Computed values

clean Mo(110) single-crystal surface, ordered monolayer of the carboxylic acid C19H38O2 (R-COOH → RCOO* + ½ H2, R = octadecyl), molecules packed at 4.77 per nm², 1 to a cell
functional: rev-vdW-DF2
remark: not checked against measurements
work function Φ of the uncoated substrate: 4.82 eV

bare W(110), ordered monolayer of the alkyne C20H38 (R-C≡CH → RCC* + ½ H2, R = octadecyl), 4.72 molecules per nm², 1 per cell
functional: optB88-vdW on rev-vdW-DF2 geometries
remark: not checked against measurements; noisy by about 0.05 eV
work function Φ of the uncoated substrate: 5.07 eV

bare Ta(110), ordered monolayer of the thiol C6H6S (R-SH → RS* + ½ H2, R = phenyl), 3.72 molecules per nm², 2 per cell
functional: BEEF-vdW on rev-vdW-DF2 geometries
remark: not checked against measurements
work function Φ of the uncoated substrate: 5.01 eV

clean Au(111) single-crystal surface, ordered monolayer of the phosphonic acid C10H6F17O3P (R-PO(OH)2 → RPO3H* + ½ H2, R = 1H,1H,2H,2H-perfluorodecyl), molecules packed at 2.75 per nm², 1 to a cell
functional: optB88-vdW on rev-vdW-DF2 geometries
remark: not checked against measurements; noisy by about 0.05 eV; without the herringbone reconstruction
work function Φ of the uncoated substrate: 5.49 eV

clean Co(0001) single-crystal surface, ordered monolayer of the phosphonic acid C8H19O3P (R-PO(OH)2 → RPO3* + H2, R = octyl), molecules packed at 4.76 per nm², 1 to a cell
functional: optB88-vdW on rev-vdW-DF2 geometries
remark: not checked against measurements; noisy by about 0.05 eV
work function Φ of the uncoated substrate: 5.24 eV

clean Cu(111) single-crystal surface, ordered monolayer of the thiol C6HF5S (R-SH → RS* + ½ H2, R = pentafluorophenyl), molecules packed at 3.64 per nm², 2 to a cell
functional: optB88-vdW on rev-vdW-DF2 geometries
remark: not checked against measurements; noisy by about 0.05 eV
work function Φ of the uncoated substrate: 5.09 eV

clean Ir(111) single-crystal surface, ordered monolayer of the carboxylic acid C19H38O2 (R-COOH → RCOO* + ½ H2, R = octadecyl), molecules packed at 5.24 per nm², 1 to a cell
functional: optB88-vdW on rev-vdW-DF2 geometries
remark: not checked against measurements; noisy by about 0.05 eV
work function Φ of the uncoated substrate: 5.77 eV

bare Ag(111), ordered monolayer of the thiol C18H38S (R-SH → RS* + ½ H2, R = octadecyl), 3.97 molecules per nm², 2 per cell
functional: rev-vdW-DF2
remark: not checked against measurements
work function Φ of the uncoated substrate: 4.80 eV